Computed values

With r²SCAN+rVV10, we obtain for a (201)-oriented surface of Zr24P8H (P2) a WF of 3.58 eV. Calculations on CoLaPO (P4/nmm) with r2SCAN meta-GGA yield a compression modulus of 108 GPa. Calculations on a neutral vacant In site in In5AgSe8 (P-42m) (In-rich chemical potentials) with r²SCAN+rVV10 yield an E_form of 3.36 eV. Calculations on the (221) surface of Ag2ZnGeTeS3 (Cm) with r²SCAN+rVV10 yield a surface energy γ of 0.52 J m⁻².